Calculated properties

ZnCdSi2As4 (C2)
functional: r²SCAN
hole effective mass mh* harmonically averaged over directions: 0.203 m_e
mixing enthalpy with respect to I-42d ZnSiAs2 and I-42d CdSiAs2: 11.80 meV/atom

SrZn2P2 (I4/mmm)
functional: TM
remark: doubtful: the gap is so narrow that the bands may be inverted
hole effective mass mh* harmonically averaged over directions: 0.312 m_e

Mg6CrWN8 (#8)
functional: GGA-PBEsol
hole effective mass mh* harmonically averaged over directions: 1.156 m_e
mixing enthalpy with respect to C2/m Mg3CrN4 and C2/m Mg3WN4: 11.71 meV/atom

La4H3F9 (#8)
functional: GGA-PBEsol
remark: doubtful
hole effective mass mh* harmonically averaged over directions: 4.611 m_e

CsKAs3 (#69)
functional: r²SCAN
hole effective mass mh* harmonically averaged over directions: 0.511 m_e

Pd5O8 (F-43m)
functional: HSE
hole effective mass mh* harmonically averaged over directions: 2.827 m_e

CaGa2AsPO7 (#146)
functional: HSE
remark: doubtful
hole effective mass mh* harmonically averaged over directions: 8.084 m_e

ordered K0.5Na0.5Li2AgI4 (#8)
functional: HSE
hole effective mass mh* harmonically averaged over directions: 1.521 m_e
modulus of rigidity (Hill average): 3.29 GPa
Young's modulus (Voigt–Reuss–Hill average): 9.19 GPa
Γ-point frequency of the computational cell's topmost phonon branch: 302.2 cm^-1
mixing enthalpy with respect to Aem2 NaLi2AgI4 and Aem2 KLi2AgI4: 3.179 meV/atom
νH: 0.396

NbVO5 (P21/m)
functional: r2SCAN+rVV10
hole effective mass mh* harmonically averaged over directions: 2.028 m_e

NaInSe2 (#166)
functional: GGA-PBEsol
hole effective mass mh* harmonically averaged over directions: 0.578 m_e

ordered Hf0.5Zr0.5SSe (#6), nanosheet, 1 layer
functional: GLLB-SC
hole effective mass mh* harmonically averaged over directions: 0.256 m_e

Ca2Sc3InO8 (#8)
functional: r²SCAN
remark: doubtful
hole effective mass mh* harmonically averaged over directions: 1.475 m_e